Calculated properties

[r2SCAN with HSE06 band edges] indium niobium oxide InNbO4 (No. 12), tungsten atom occupying a niobium lattice site, in the growth limit that most favours this defect (remark: further charges may be stable): defect formation energy E^f for a mid-gap Fermi level = -0.75 eV
[r2SCAN with HSE06 band edges] calcium bismuth vanadium oxide CaBi6V4O20 (No. 2), calcium-on-bismuth antisite defect, 2i site at (0.42, 0.79, 0.07), under the growth conditions most favorable for the defect (remark: further charges may be stable): defect formation energy E^f for a mid-gap Fermi level = 0.32 eV
[r2SCAN with HSE06 band edges] barium gallium oxide BaGa4O7 (No. 31), chlorine atom occupying an oxygen lattice site, 4b lattice site, (x, y, z) = (0.13, 0.72, 0.86), growth limit where this defect forms most easily (remark: further charges may be stable): defect formation energy E^f for a mid-gap Fermi level = -0.03 eV
[r2SCAN with HSE06 band edges] potassium silver oxide KAgO (No. 139), potassium self-interstitial, in the growth limit that most favours this defect: defect formation energy E^f for a mid-gap Fermi level = 0.71 eV
[r2SCAN with HSE06 band edges] barium aluminum oxide BaAl4O7 (No. 31), barium self-interstitial, in the growth limit that most favours this defect (remark: further charges may be stable): defect formation energy E^f for a mid-gap Fermi level = 1.02 eV
[r2SCAN with HSE06 band edges] barium strontium oxide BaSr3O4 (No. 65), lanthanum atom occupying a barium lattice site, in the growth limit that most favours this defect (remark: further charges may be stable): defect formation energy E^f for a mid-gap Fermi level = -1.65 eV
[r2SCAN+rVV10 with HSE06 band edges] SiSe2 (No. 14), manganese atom occupying a silicon lattice site, site 4e, (x, y, z) = (0.12, 0.06, 0.12), μ limit with the lowest defect E_form: defect formation energy E^f for a mid-gap Fermi level = 0.96 eV
[r2SCAN with HSE06 band edges] Ba4B2ON4 (No. 64), nitrogen-on-oxygen antisite defect, in the growth limit that most favours this defect: defect formation energy E^f for a mid-gap Fermi level = 1.05 eV
[r2SCAN with HSE06 band edges] Sr3Ge2B6O16 (No. 2), germanium-on-boron antisite defect, 2i site at (0.27, 0.74, 0.3), under the growth conditions most favorable for the defect: defect formation energy E^f for a mid-gap Fermi level = 0.82 eV
[r2SCAN with HSE06 band edges] monoclinic Ba2BiSbO6, lead atom occupying a bismuth lattice site, in the growth limit that most favours this defect: defect formation energy E^f for a mid-gap Fermi level = -0.42 eV
[r2SCAN+rVV10 with HSE06 band edges] ScOCl (Pmmn), Mg on Sc's site, in the growth that favours it most (remark: further charges may be stable): defect formation energy E^f for a mid-gap Fermi level = 0.33 eV
[r2SCAN with HSE06 band edges] ZnWO3F2 (No. 63), chlorine atom occupying an oxygen lattice site, at (0, 0.16, 0.11), Wyckoff 8f, defect E_form minimized over allowed chemical potentials: defect formation energy E^f for a mid-gap Fermi level = 0.08 eV
[r2SCAN with HSE06 band edges] La2Si2O7 (No. 1), arsenic atom occupying a silicon lattice site, 1a site, fractional coordinates 0.46, 0.87, 0.05, growth limit where the defect forms most readily: defect formation energy E^f for a mid-gap Fermi level = 0.61 eV
[r2SCAN with HSE06 band edges] Sr2Sb2O2Se3 (No. 12), tin atom occupying an antimony lattice site, in the growth limit that most favours this defect (remark: By its imaginary polar vibration the perfect crystal would distort at 0 K, and these numbers are for the undistorted form): defect formation energy E^f for a mid-gap Fermi level = 0.04 eV
[r2SCAN with HSE06 band edges] B1 YN, oxygen atom occupying a nitrogen lattice site, in the growth limit that most favours this defect (remark: further charges may be stable; Its formation energy is below zero at every Fermi level, so either the crystal takes up this defect in bulk, or a competing phase that would limit it isn't listed): defect formation energy E^f for a mid-gap Fermi level = -1.13 eV
[r2SCAN with HSE06 band edges] α-Bi2Ti4O11, titanium self-interstitial, in the growth limit that most favours this defect (remark: further charges may be stable): defect formation energy E^f for a mid-gap Fermi level = -0.16 eV
[r2SCAN with HSE06 band edges] scandium molybdenum oxide Sc6MoO12 (No. 148), scandium self-interstitial, in the growth limit that most favours this defect (remark: further charges may be stable): defect formation energy E^f for a mid-gap Fermi level = 0.18 eV
[r2SCAN+rVV10 with HSE06 band edges] C3H12NNaO8P2 (No. 2), sulfur atom occupying an oxygen lattice site, 2i site at (0.36, 0.3, 0.97), in equilibrium with the host's decomposition products (remark: further charges may be stable): defect formation energy E^f for a mid-gap Fermi level = 0.41 eV
[r2SCAN with HSE06 band edges] karrooite (MgTi2O5) (No. 63), neodymium atom occupying a magnesium lattice site, in the growth limit that most favours this defect (remark: further charges may be stable): defect formation energy E^f for a mid-gap Fermi level = 0.55 eV
[r2SCAN with HSE06 band edges] scandium gallium nitride ScGa3N4 (No. 8), zirconium atom occupying a scandium lattice site, in the growth limit that most favours this defect (remark: further charges may be stable): defect formation energy E^f for a mid-gap Fermi level = -0.29 eV
[r2SCAN with HSE06 band edges] NaCa2Si3O8(OH) (P-1), Ca on Na's site, in the growth that favours it most: defect formation energy E^f for a mid-gap Fermi level = 0.79 eV
[r2SCAN with HSE06 band edges] Lu6Ge4O17 (P2/c), Cl on O's site, site 4g at 0.49 0.42 0.61, in the growth that favours it most: defect formation energy E^f for a mid-gap Fermi level = 0.74 eV
[r2SCAN with HSE06 band edges] CaTa2O(P4O13)(P2O7) (No. 12), calcium self-interstitial, in the growth limit that most favours this defect (remark: further charges may be stable): defect formation energy E^f for a mid-gap Fermi level = -0.13 eV
[r2SCAN with HSE06 band edges] Sr3InRhO6 (R-3c), Mg on In's site, in the growth that favours it most (remark: further charges may be stable): defect formation energy E^f for a mid-gap Fermi level = -0.34 eV